With PET-MAD-S 1.6+D3(BJ) (machine-learned potential), we obtain for In2SeS (space group P3m1) an atomic volume of 27.8 Å3/atom.
With PBEsol, we obtain for Pb6S5Se (space group C2/m) (at 1 GPa) an atomic volume of 25.7 Å3/atom.
With PBEsol, we obtain for scandium cadmium indium oxide (ScCdInO$_4$) (space group R3m) an atomic volume of 13.7 Å3/atom.
With PET-OMAD-S (machine-learned potential), we obtain for the Mo-Ir-Cu compound Mo$_2$IrCu (space group Pmm2) an atomic volume of 14.0 Å3/atom.